Computed values

Crystal & Symmetry & System & Theory & Remark & Result \\
\hline
cubic Ru-Ti compound RuTi & No. 221 & potassium incorporated on the ruthenium sublattice (K$_{Ru}$), chemical-potential range limited by precipitation of the pure elements or by vacancies forming spontaneously, without other compounds as competing phases & PBEsol on r2SCAN geometries & not checked against measurements & solution energy (Ru-rich, K from bulk K) 7.34 eV; solution energy (Ti-rich, K from bulk K) 5.83 eV \\
single gas-phase pair of neutral Ta and Pb atoms & - & head-on impact, CM-frame energies, lowest electronic state obtained & scalar-relativistic ωB97M-V & not checked against measurements; lacks spin-orbit coupling, which matters here & distance of closest approach (at 1 eV) 2.156 Å; distance of closest approach (at 3 eV) 2.042 Å; distance of closest approach (at 10 eV) 1.831 Å; distance of closest approach (at 30 eV) 1.585 Å; distance of closest approach (at 100 eV) 1.290 Å \\
single W adatom on Pd-substituted Ru(0001) (Pd in 1/4 of the top layer) & - & - & transition-state theory on r2SCAN+rVV10 & not checked against measurements; the added element's arrangement is assumed & rate per path of hopping in the easiest direction (25 °C) 3.7e-18 s⁻¹; rate per path of hopping in the easiest direction (100 °C) 3.6e-12 s⁻¹; rate per path of hopping in the easiest direction (250 °C) 2.4e-05 s⁻¹; rate per path of hopping in the easiest direction (400 °C) 0.15 s⁻¹ \\
Mo(110), with half a layer of O in threefold hollows (2×1) & - & one impact of a neutral 50 eV Ar atom, incident along the normal, on a line that passes 0.97 Å from Mo 0.1 Å below the top and 1.70 Å from Mo at the top, slab at 0 K, depths below the host's highest atom, negative above it & r2SCAN molecular dynamics & one trajectory, not a mean & kinetic energy of the slab (at 0.8 fs) 0.00 eV; kinetic energy of the slab (at 5 fs) 0.00 eV; kinetic energy of the slab (at 9.2 fs) 0.00 eV; kinetic energy of the slab (at 13.4 fs) 0.01 eV; kinetic energy of the slab (at 17.8 fs) 0.15 eV; kinetic energy of the slab (at 21.8 fs) 3.15 eV \\
gaseous Ti(NHtBu)(OMe)3⁻ & - & doublet, anion of: (tert-butylamido)trimethoxotitanium & ωB97X-D3(BJ) & - & Ti-N distance 1.985 Å; shortest Ti-O distance (center to ligand) 1.908 Å; longest Ti-O distance (center to ligand) 1.936 Å; smallest N-Ti-O angle 100 degrees; largest N-Ti-O angle 109 degrees; smallest O-Ti-O angle 110 degrees \\
gaseous SnMe3(NMe2) & - & name: (dimethylamido)trimethyltin & G0W0@ωB97X-D3(BJ)//ωB97X-D3(BJ) & not checked against measurements & binding energy of occupied level 2 (counted from the highest, with levels of like energy grouped) 10.3 eV; binding energy of occupied level 3 (counted from the highest, with levels of like energy grouped) 10.8 eV; binding energy of occupied level 4 (counted from the highest, with levels of like energy grouped) 12.7 eV; binding energy of occupied level 5 (counted from the highest, with levels of like energy grouped) 13.5 eV; binding energy of occupied level 6 (counted from the highest, with levels of like energy grouped) 13.9 eV; binding energy of occupied level 7 (counted from the highest, with levels of like energy grouped) 14.2 eV \\
amorphous ternary oxide containing gallium and zinc in a mole ratio of 5 to 1 & - & O atom (bonded to 2 Ga and 1 Zn; 3.16 Å from the defect) at an O vacancy with one H 2.8 Å away (charge -1; as H on metal; the missing O was bonded to 3 Ga; the metals nearest to the vacant site are Ga at 1.5 Å, Ga at 1.6 Å, Ga at 2.3 Å, Ga at 2.9 Å and Ga at 3.1 Å) & r2SCAN meta-GGA & such values missed their lab check; a learned potential made the glass; metals trap two of the electrons & quadrupole coupling C_Q of ¹⁷O 5.16 MHz; field-gradient asymmetry η 0.27 \\
amorphous SiO2 with one OH group to six Si (modelled as Si36O75H6) & - & reaction Si-OH + HBr → Si-Br + H2O of one molecule with one Si-OH bond, at one 1.62 Å bond picked for a low transition state, with the attacked Si bonded to 4 O, and the leaving O to 1 H and 1 Si at an angle of 124° to the bond, with the molecule beside it, before it reacts & r2SCAN+rVV10 & the glass is a bond-switching model & Bader charge of the attacked Si 3.26 e; Bader charge of the leaving O -1.46 e; Bader charge of the molecule's Br -0.10 e; Bader charge of the transferred H 0.15 e \\